{"formula": "Hf3Pd2CuZn3", "sg": "P-62m", "xc": "LDA+SOC", "DOS within ~0.4 eV of EF [states/eV per atom]": 0.615}
{"formula": "ordered Nb3In0.25Al0.75", "sg": "Pmmm", "case": "neutral V(Nb) (site 4 of 5), periodic cell with 32 atoms", "xc": "DFT (PBEsol)", "DOS within ~0.4 eV of EF [states/eV per atom]": 1.127}
{"formula": "TaWIr3Co3", "sg": "Amm2", "case": "Ru(Ir) (site 1 of 2), 1/12 substitution", "xc": "DFT (r2SCAN)", "DOS within ~0.4 eV of EF [states/eV per atom]": 0.662}
{"formula": "Ca2Au4AgGa3", "sg": "P-4m2", "xc": "optPBE-vdW", "DOS within ~0.4 eV of EF [states/eV per atom]": 0.408}
{"formula": "orthorhombic PtSi", "sg": "Pnma", "case": "Pd(Si), 1/16 substitution", "xc": "r²SCAN+SOC", "DOS within ~0.4 eV of EF [states/eV per atom]": 0.214}
{"formula": "HfCrSi", "sg": "Pnma", "case": "vanadium at the hafnium position, 1/8 substitution", "xc": "MS1", "DOS within ~0.4 eV of EF [states/eV per atom]": 0.550}
{"formula": "MgY2Rh", "sg": "P4/mmm", "case": "neutral He(i), periodic cell with 32 atoms", "xc": "DFT (r2SCAN)", "DOS within ~0.4 eV of EF [states/eV per atom]": 0.680}
{"formula": "Sc2CuAl", "sg": "P4/mmm", "case": "neutral V(Cu), periodic cell with 32 atoms", "xc": "vdW-DF3-opt1", "DOS within ~0.4 eV of EF [states/eV per atom]": 0.789}
{"formula": "HfZn8", "sg": "I4/mmm", "xc": "DFT (PBEsol)", "DOS within ~0.4 eV of EF [states/eV per atom]": 0.351}
{"formula": "A15 Nb3In", "xc": "M06-SX", "DOS within ~0.4 eV of EF [states/eV per atom]": 0.904}
{"formula": "ordered PtS0.5Se1.5", "sg": "P3m1", "case": "Sb(Pt) (next to 3 S and 3 Se), 1/8 substitution", "xc": "rev-vdW-DF2", "remark": "doubtful: it relaxed to a cell whose proportions differ from the given one's by over 8%", "DOS within ~0.4 eV of EF [states/eV per atom]": 0.310}
{"formula": "NbWS2Se2", "sg": "P3m1", "case": "I substituting for Se (site 3 of 4), 1 in 16", "xc": "rVV10", "DOS within ~0.4 eV of EF [states/eV per atom]": 0.366}